Calculated properties

## LaSr4Te5 in I4/mmm
r²SCAN+rVV10 results
band centre from the Fermi level (filled shells, Te 5p): -3.53 eV

## PbInSr2P in P2_1/m
r²SCAN+rVV10 results
band centre from the Fermi level (filled shells, Pb 6p): -1.83 eV
electrons per atom (filled shells, P 3p): 4.6
band centre from the Fermi level (filled shells, P 3p): -2.36 eV